First-principles data

Q: What does HISS give for Ti$_{4}$CuAg$_{5}$ (space group Amm2) (remark: doubtful: the cell and its end members may not have kept one structure)?
A: The mixing energy relative to Ti$_{2}$Cu$_{3}$ and Ti$_{2}$Ag$_{3}$ in the I4/mmm structure is 23.08 meV/atom.